Relaxed structures from a DFT study of interstitial Be at the 30° Shockley partial in Si (Fd-3m)

They can include metastable forms and reference structures, such as a clean host or a free molecule. Learned potentials proposed many of the starting structures, and made any amorphous part.

The defect in the perfect supercell (BeSi576, charge +1), relaxed in r2SCAN:
577
Lattice="20.0042 -18.8602 0 20.0042 18.8602 0 0 0 15.3993" pbc="T T T"
Si 20.004 -16.503 -0.001
Si 22.227 -15.717 0
Si 15.558 -13.36 -0.001
Si 22.227 -13.359 -0.001
Si 17.78 -12.575 0
Si 24.45 -12.573 0
Si 11.114 -10.215 0
Si 17.781 -10.217 -0.001
Si 13.336 -9.43 0
Si 20.003 -9.432 0
Si 26.675 -9.43 0
Si 13.336 -7.072 0
Si 20 -7.073 0.001
Si 8.891 -6.287 0
Si 15.558 -6.288 0
Si 22.221 -6.288 0.002
Si 28.904 -6.279 0.007
Si 8.891 -3.928 0
Si 15.558 -3.929 0
Si 22.224 -3.929 -0.001
Si 35.568 -3.944 0.004
Si 31.112 -3.156 0.007
Si 4.446 -3.143 0
Si 11.113 -3.144 0
Si 17.781 -3.145 0
Si 24.446 -3.144 -0.001
Si 4.446 -0.785 0
Si 11.114 -0.785 0
Si 17.782 -0.787 0
Si 24.449 -0.785 -0.001
Si 37.785 -0.788 0
Si -0.001 -0.001 0
Si 6.668 0 0
Si 13.336 -0.001 0.001
Si 20.004 -0.001 0
Si 26.671 0.002 -0.001
Si 33.34 -0.004 0
Si 6.669 2.359 0
Si 13.337 2.357 0.001
Si 20.005 2.357 0.001
Si 26.671 2.36 0
Si 8.891 3.144 0.001
Si 15.56 3.141 0.002
Si 22.227 3.143 0.001
Si 28.893 3.148 0.002
Si 35.562 3.141 0
Si 8.893 5.503 0
Si 15.561 5.499 0.004
Si 22.228 5.501 0.001
Si 28.894 5.505 0.001
Si 11.116 6.286 0.003
Si 17.782 6.286 0.003
Si 24.45 6.287 0.001
Si 31.117 6.287 0
Si 11.13 8.645 0.005
Si 17.782 8.645 0.004
Si 24.45 8.645 0.001
Si 13.353 9.426 0.029
Si 20.005 9.429 0.003
Si 26.672 9.431 0.001
Si 13.357 11.773 0.025
Si 20.008 11.788 0.004
Si 26.673 11.789 0
Si 15.567 12.558 0.029
Si 22.229 12.573 0.002
Si 22.228 14.932 0
Si 17.782 15.713 0.003
Si 18.892 -15.718 1.925
Si 18.893 -13.359 1.924
Si 25.562 -13.358 1.924
Si 14.447 -12.575 1.925
Si 21.115 -12.574 1.925
Si 14.447 -10.216 1.924
Si 21.116 -10.216 1.924
Si 27.787 -10.215 1.924
Si 10.002 -9.43 1.925
Si 16.669 -9.431 1.925
Si 23.339 -9.431 1.924
Si 10.002 -7.072 1.925
Si 16.668 -7.073 1.925
Si 23.34 -7.072 1.921
Si 30.022 -7.07 1.927
Si 12.224 -6.287 1.925
Si 18.889 -6.288 1.925
Si 25.564 -6.288 1.92
Si 32.25 -6.303 1.935
Si 5.557 -3.928 1.925
Si 12.225 -3.929 1.925
Si 18.892 -3.929 1.924
Si 25.56 -3.929 1.922
Si 32.232 -3.944 1.927
Si 7.78 -3.144 1.925
Si 14.447 -3.144 1.925
Si 21.113 -3.144 1.925
Si 27.781 -3.143 1.925
Si 34.451 -3.148 1.922
Si 1.112 -0.785 1.925
Si 7.78 -0.785 1.925
Si 14.448 -0.786 1.925
Si 21.115 -0.785 1.925
Si 27.783 -0.784 1.922
Si 34.452 -0.789 1.924
Si 3.334 0 1.925
Si 10.002 -0.001 1.925
Si 16.67 -0.003 1.925
Si 23.337 0 1.924
Si 30.007 -0.004 1.92
Si 36.674 -0.002 1.925
Si 3.335 2.358 1.924
Si 10.003 2.358 1.925
Si 16.672 2.355 1.926
Si 23.338 2.358 1.925
Si 30.007 2.356 1.922
Si 36.674 2.357 1.924
Si 5.557 3.143 1.925
Si 12.225 3.141 1.927
Si 18.893 3.142 1.926
Si 25.56 3.144 1.925
Si 32.228 3.142 1.924
Si 12.228 5.499 1.927
Si 18.894 5.501 1.927
Si 25.561 5.503 1.925
Si 32.229 5.5 1.924
Si 7.78 6.287 1.925
Si 14.454 6.275 1.936
Si 21.116 6.286 1.927
Si 27.782 6.289 1.926
Si 14.457 8.628 1.94
Si 21.117 8.644 1.927
Si 27.783 8.647 1.925
Si 10.005 9.431 1.922
Si 16.675 9.426 1.934
Si 23.339 9.43 1.926
Si 16.689 11.785 1.94
Si 23.342 11.789 1.926
Si 18.906 12.571 1.935
Si 25.563 12.574 1.925
Si 18.896 14.929 1.927
Si 21.117 15.716 1.926
Si 20.004 -16.503 3.849
Si 22.227 -15.717 3.85
Si 15.559 -13.359 3.849
Si 22.227 -13.359 3.849
Si 17.781 -12.575 3.849
Si 24.449 -12.574 3.849
Si 11.113 -10.215 3.849
Si 17.781 -10.216 3.849
Si 24.45 -10.215 3.848
Si 13.335 -9.431 3.85
Si 20.003 -9.431 3.849
Si 26.673 -9.431 3.848
Si 13.335 -7.072 3.849
Si 20.003 -7.073 3.847
Si 26.674 -7.072 3.846
Si 15.556 -6.288 3.849
Si 22.226 -6.288 3.846
Si 28.897 -6.288 3.845
Si 8.891 -3.928 3.85
Si 15.558 -3.929 3.849
Si 22.226 -3.929 3.848
Si 28.896 -3.93 3.847
Si 35.565 -3.931 3.847
Si 17.78 -3.144 3.85
Si 24.448 -3.144 3.847
Si 31.118 -3.146 3.845
Si 4.446 -0.785 3.85
Si 11.114 -0.786 3.85
Si 24.449 -0.785 3.848
Si 31.118 -0.787 3.846
Si 37.786 -0.787 3.849
Si 0 -0.001 3.85
Si 26.671 0 3.848
Si 33.34 -0.002 3.848
Si 6.669 2.358 3.849
Si 26.672 2.359 3.848
Si 33.34 2.357 3.848
Si 28.894 3.143 3.847
Si 35.562 3.142 3.849
Si 8.892 5.501 3.85
Si 28.895 5.502 3.848
Si 31.117 6.286 3.849
Si 11.116 8.644 3.848
Si 8.891 -6.287 3.851
Si 4.447 -3.143 3.851
Si 11.113 -3.144 3.85
Si 17.781 -0.786 3.85
Si 6.668 0 3.85
Si 13.336 -0.002 3.851
Si 20.003 -0.001 3.85
Si 13.337 2.356 3.851
Si 20.004 2.358 3.851
Si 8.891 3.143 3.85
Si 15.562 3.134 3.854
Si 22.226 3.143 3.85
Si 15.565 5.49 3.856
Si 22.227 5.502 3.851
Si 11.115 6.285 3.851
Si 17.785 6.282 3.854
Si 24.449 6.288 3.851
Si 17.787 8.641 3.855
Si 24.45 8.646 3.851
Si 13.34 9.425 3.857
Si 20.009 9.428 3.854
Si 26.672 9.432 3.85
Si 13.341 11.784 3.858
Si 20.017 11.787 3.855
Si 26.673 11.79 3.85
Si 15.564 12.57 3.857
Si 22.235 12.573 3.854
Si 22.23 14.932 3.85
Si 17.782 15.715 3.85
Si 18.892 -15.718 5.774
Si 18.892 -13.359 5.774
Si 25.561 -13.359 5.774
Si 14.447 -12.574 5.774
Si 21.115 -12.575 5.774
Si 14.447 -10.216 5.774
Si 21.115 -10.216 5.773
Si 27.784 -10.216 5.773
Si 10.002 -9.43 5.775
Si 16.669 -9.431 5.774
Si 23.337 -9.431 5.773
Si 10.002 -7.072 5.775
Si 16.668 -7.073 5.773
Si 23.335 -7.072 5.771
Si 30.009 -7.074 5.769
Si 12.224 -6.287 5.775
Si 18.889 -6.288 5.772
Si 25.557 -6.287 5.769
Si 32.23 -6.289 5.769
Si 5.558 -3.928 5.775
Si 12.225 -3.929 5.775
Si 18.891 -3.93 5.773
Si 25.559 -3.929 5.771
Si 32.231 -3.931 5.768
Si 7.78 -3.144 5.776
Si 14.447 -3.145 5.775
Si 21.113 -3.144 5.773
Si 27.781 -3.143 5.771
Si 34.453 -3.145 5.772
Si 1.112 -0.785 5.774
Si 7.78 -0.785 5.775
Si 14.448 -0.786 5.775
Si 21.115 -0.785 5.774
Si 27.783 -0.784 5.772
Si 34.452 -0.786 5.773
Si 3.334 0 5.775
Si 10.002 -0.001 5.775
Si 16.671 -0.003 5.777
Si 23.337 0 5.773
Si 30.004 0.002 5.769
Si 36.674 -0.001 5.774
Si 3.334 2.358 5.774
Si 10.003 2.358 5.775
Si 16.672 2.355 5.779
Si 23.338 2.358 5.774
Si 30.005 2.361 5.771
Si 36.674 2.358 5.774
Si 5.557 3.143 5.775
Si 12.225 3.141 5.776
Si 18.893 3.141 5.778
Si 25.56 3.145 5.773
Si 32.228 3.144 5.773
Si 12.227 5.499 5.774
Si 18.895 5.5 5.779
Si 25.561 5.503 5.774
Si 32.229 5.502 5.773
Si 7.779 6.286 5.774
Si 14.451 6.278 5.777
Si 21.117 6.285 5.778
Si 27.782 6.289 5.772
Si 14.452 8.635 5.778
Si 21.118 8.644 5.779
Si 27.784 8.647 5.774
Si 10.003 9.428 5.772
Si 16.673 9.427 5.779
Si 23.34 9.43 5.778
Si 16.681 11.787 5.777
Si 23.342 11.788 5.779
Si 18.901 12.572 5.777
Si 25.563 12.574 5.778
Si 18.895 14.931 5.774
Si 21.117 15.716 5.775
Si 20.004 -16.502 7.699
Si 22.226 -15.718 7.7
Si 15.558 -13.359 7.699
Si 22.226 -13.359 7.699
Si 17.781 -12.574 7.699
Si 24.448 -12.575 7.699
Si 11.114 -10.215 7.699
Si 17.781 -10.216 7.699
Si 24.447 -10.216 7.697
Si 13.336 -9.43 7.7
Si 20.003 -9.431 7.699
Si 26.669 -9.431 7.697
Si 13.336 -7.072 7.699
Si 19.998 -7.073 7.696
Si 26.665 -7.073 7.694
Si 8.892 -6.287 7.701
Si 15.558 -6.288 7.699
Si 22.218 -6.288 7.693
Si 28.886 -6.288 7.686
Si 8.891 -3.928 7.7
Si 15.559 -3.929 7.699
Si 22.223 -3.929 7.697
Si 28.893 -3.928 7.694
Si 35.566 -3.931 7.694
Si 4.446 -3.144 7.701
Si 11.114 -3.144 7.7
Si 17.781 -3.145 7.7
Si 24.445 -3.143 7.695
Si 31.115 -3.135 7.685
Si 4.445 -0.785 7.7
Si 11.114 -0.785 7.7
Si 17.782 -0.787 7.701
Si 24.448 -0.784 7.697
Si 31.116 -0.778 7.694
Si 37.786 -0.786 7.699
Si -0.001 -0.001 7.7
Si 6.668 -0.001 7.7
Si 13.336 -0.001 7.701
Si 20.004 -0.001 7.7
Si 26.67 0.003 7.695
Si 33.339 0.002 7.697
Si 6.668 2.358 7.699
Si 13.337 2.357 7.7
Si 20.005 2.357 7.701
Si 26.671 2.361 7.697
Si 33.34 2.36 7.697
Si 8.891 3.143 7.7
Si 15.559 3.142 7.704
Si 22.227 3.142 7.701
Si 35.563 3.143 7.699
Si 28.892 3.151 7.694
Si 8.891 5.501 7.699
Si 15.56 5.501 7.705
Si 22.228 5.501 7.702
Si 28.894 5.507 7.696
Si 11.114 6.284 7.7
Si 17.782 6.286 7.704
Si 24.45 6.287 7.701
Si 31.117 6.287 7.699
Si 11.116 8.642 7.695
Si 17.782 8.644 7.704
Si 24.451 8.645 7.701
Si 13.341 9.419 7.7
Si 20.005 9.429 7.704
Si 26.673 9.43 7.701
Si 13.357 11.773 7.664
Si 20.005 11.788 7.705
Si 26.674 11.789 7.701
Si 15.57 12.571 7.699
Si 22.227 12.573 7.704
Si 22.228 14.931 7.7
Si 17.783 15.716 7.699
Si 18.893 -15.717 9.624
Si 18.892 -13.359 9.624
Si 25.559 -13.36 9.624
Si 14.447 -12.573 9.624
Si 21.114 -12.575 9.624
Si 14.448 -10.215 9.624
Si 21.115 -10.216 9.623
Si 27.778 -10.217 9.622
Si 10.002 -9.43 9.625
Si 16.67 -9.431 9.624
Si 23.337 -9.432 9.623
Si 10.003 -7.072 9.625
Si 16.669 -7.072 9.624
Si 23.325 -7.073 9.617
Si 29.995 -7.079 9.606
Si 12.225 -6.287 9.625
Si 18.891 -6.288 9.624
Si 25.542 -6.287 9.612
Si 32.245 -6.299 9.595
Si 5.557 -3.928 9.625
Si 12.225 -3.929 9.624
Si 18.892 -3.93 9.624
Si 25.553 -3.929 9.62
Si 32.231 -3.917 9.605
Si 7.78 -3.143 9.625
Si 14.447 -3.144 9.625
Si 21.114 -3.144 9.623
Si 27.771 -3.136 9.614
Si 34.454 -3.137 9.615
Si 1.111 -0.786 9.624
Si 7.78 -0.785 9.624
Si 14.448 -0.786 9.625
Si 21.115 -0.786 9.624
Si 27.781 -0.778 9.62
Si 34.451 -0.78 9.622
Si 3.333 -0.001 9.625
Si 10.002 0 9.625
Si 16.67 -0.002 9.626
Si 23.337 0 9.624
Si 29.999 0.016 9.612
Si 36.675 0.001 9.624
Si 3.333 2.357 9.624
Si 10.002 2.359 9.625
Si 16.671 2.357 9.627
Si 23.338 2.358 9.625
Si 30.003 2.37 9.617
Si 36.675 2.359 9.623
Si 5.556 3.142 9.625
Si 12.225 3.142 9.626
Si 18.893 3.142 9.626
Si 25.56 3.144 9.624
Si 32.229 3.144 9.623
Si 12.226 5.501 9.625
Si 18.894 5.501 9.627
Si 25.561 5.502 9.625
Si 32.229 5.502 9.624
Si 7.778 6.285 9.624
Si 14.447 6.289 9.631
Si 21.116 6.286 9.627
Si 27.784 6.287 9.625
Si 21.116 8.645 9.627
Si 27.785 8.646 9.625
Si 14.447 8.651 9.634
Si 9.996 9.424 9.615
Si 16.67 9.429 9.631
Si 23.339 9.43 9.627
Si 16.664 11.787 9.634
Si 23.34 11.788 9.627
Si 18.889 12.572 9.631
Si 25.562 12.573 9.626
Si 18.893 14.93 9.624
Si 21.116 15.716 9.626
Si 20.003 -16.504 11.549
Si 22.225 -15.72 11.55
Si 15.56 -13.356 11.549
Si 22.224 -13.362 11.549
Si 17.782 -12.573 11.549
Si 24.446 -12.579 11.549
Si 11.114 -10.215 11.549
Si 17.782 -10.215 11.549
Si 24.445 -10.222 11.549
Si 13.336 -9.431 11.55
Si 20.004 -9.431 11.549
Si 26.665 -9.439 11.549
Si 13.336 -7.072 11.549
Si 20.003 -7.073 11.549
Si 26.622 -7.085 11.54
Si 15.558 -6.288 11.549
Si 22.225 -6.287 11.549
Si 28.854 -6.299 11.545
Si 8.891 -3.928 11.549
Si 15.559 -3.929 11.549
Si 22.224 -3.929 11.548
Si 28.877 -3.917 11.54
Si 35.565 -3.924 11.541
Si 11.114 -3.144 11.55
Si 17.781 -3.145 11.55
Si 24.446 -3.144 11.547
Si 31.115 -3.105 11.545
Si 4.445 -0.785 11.549
Si 11.114 -0.785 11.549
Si 17.782 -0.786 11.55
Si 24.449 -0.785 11.548
Si 37.785 -0.786 11.549
Si 31.113 -0.735 11.541
Si 20.004 -0.001 11.55
Si 26.67 0.002 11.547
Si 33.345 0.008 11.549
Si 6.668 2.358 11.549
Si 26.672 2.36 11.548
Si 33.344 2.364 11.549
Si 28.894 3.144 11.549
Si 35.565 3.147 11.549
Si 8.89 5.502 11.549
Si 28.895 5.503 11.549
Si 31.117 6.286 11.549
Si 11.109 8.641 11.542
Si 26.673 11.789 11.55
Si 8.891 -6.287 11.55
Si 4.445 -3.144 11.55
Si -0.001 -0.002 11.55
Si 6.668 0 11.55
Si 13.336 -0.001 11.55
Si 13.337 2.358 11.55
Si 20.005 2.358 11.55
Si 8.89 3.143 11.55
Si 15.559 3.143 11.552
Si 22.227 3.143 11.55
Si 15.559 5.501 11.554
Si 22.228 5.501 11.551
Si 11.114 6.283 11.55
Si 17.782 6.286 11.553
Si 24.45 6.287 11.55
Si 17.782 8.645 11.555
Si 24.45 8.645 11.55
Si 13.329 9.423 11.566
Si 20.004 9.429 11.553
Si 26.673 9.43 11.55
Si 13.347 11.78 11.584
Si 20.004 11.788 11.553
Si 15.562 12.581 11.566
Si 22.227 12.573 11.552
Si 22.227 14.931 11.55
Si 17.784 15.717 11.55
Si 31.363 -5.676 11.975
Si 18.891 -15.72 13.475
Si 18.892 -13.361 13.474
Si 25.563 -13.356 13.474
Si 14.447 -12.574 13.475
Si 21.114 -12.576 13.475
Si 14.447 -10.215 13.474
Si 21.114 -10.217 13.474
Si 27.79 -10.208 13.474
Si 10.002 -9.43 13.475
Si 16.67 -9.431 13.474
Si 23.336 -9.432 13.474
Si 10.003 -7.072 13.474
Si 16.669 -7.073 13.474
Si 23.331 -7.073 13.477
Si 30.027 -7.079 13.495
Si 12.225 -6.287 13.475
Si 18.891 -6.288 13.474
Si 25.55 -6.288 13.478
Si 5.557 -3.928 13.474
Si 12.225 -3.929 13.474
Si 18.892 -3.93 13.474
Si 25.554 -3.93 13.472
Si 32.242 -3.947 13.496
Si 34.462 -3.157 13.475
Si 7.779 -3.143 13.475
Si 14.447 -3.144 13.475
Si 21.114 -3.144 13.474
Si 27.773 -3.137 13.47
Si 1.111 -0.785 13.474
Si 7.78 -0.785 13.474
Si 14.448 -0.786 13.474
Si 21.115 -0.786 13.474
Si 27.782 -0.78 13.472
Si 34.446 -0.794 13.474
Si 3.334 0 13.475
Si 10.002 0 13.475
Si 16.67 -0.001 13.475
Si 23.337 0 13.474
Si 30.003 0.008 13.478
Si 36.67 -0.006 13.475
Si 3.335 2.359 13.474
Si 10.003 2.358 13.475
Si 16.671 2.357 13.475
Si 23.338 2.358 13.474
Si 30.004 2.364 13.477
Si 36.672 2.355 13.474
Si 5.558 3.145 13.475
Si 12.225 3.143 13.475
Si 18.893 3.142 13.476
Si 25.56 3.144 13.474
Si 32.229 3.144 13.474
Si 12.226 5.501 13.476
Si 18.894 5.501 13.477
Si 25.561 5.502 13.475
Si 32.229 5.502 13.474
Si 7.783 6.291 13.475
Si 14.449 6.286 13.48
Si 21.116 6.286 13.476
Si 27.783 6.288 13.475
Si 14.446 8.644 13.492
Si 21.116 8.645 13.477
Si 27.784 8.646 13.474
Si 10.018 9.424 13.475
Si 16.668 9.431 13.479
Si 23.339 9.43 13.476
Si 16.671 11.79 13.492
Si 23.34 11.788 13.475
Si 18.893 12.572 13.479
Si 25.562 12.574 13.475
Si 18.893 14.93 13.476
Si 21.115 15.716 13.475
Be 32.343 -6.369 13.67
Si 24.451 -10.215 15.398
Si 26.68 -7.073 15.393
Si 28.887 -3.924 15.394
Si 31.12 -0.793 15.393
Si 33.34 2.356 15.398
